Simulation summary

Au₄Bi₄Sr [I4/m, no. 87] | DFT-LDA | E_f: -0.17 eV atom⁻¹